DFT results

Calculations on a Zn atom (bonded to 4 O; 3.15 Å from the defect) at an O vacancy holding one H (charge +1; as H on metal; the missing O was bonded to 1 In and 3 Zn; nearest metals Zn at 1.9 Å, In at 1.9 Å, Zn at 2.0 Å, Zn at 3.1 Å and Zn at 3.2 Å) in a-InGaZnO$_4$ (low density, 4.75 g/cc) with DFT-r2SCAN (remark: such values missed their lab check; a learned potential made the glass) yield a quadrupole coupling C_Q of ⁶⁷Zn of -8.2 MHz and a field-gradient asymmetry η of 0.65.